First-principles data

## otherwise Br-terminated Si(001)-(2×1), reaction SiH3CH3(g) → SiH2CH3* + H* (dissociative adsorption) at the two atoms of one dimer (bare Si and bare Si), surface cell area 2.36 nm²
HSE06-D3(BJ)//r2SCAN+rVV10 results
remark: not checked against measurements
adsorption energy before reaction (negative if bound): -0.92 eV
reaction energy relative to the separated reactants: -2.58 eV